With SevenNet-l3i5 (machine-learned potential), we obtain for the neutral point defect V(P) in FePSe (P2_1/c) (48-atom supercell, referenced to the pure elements) a defect formation enthalpy ΔHf of 0.7 eV.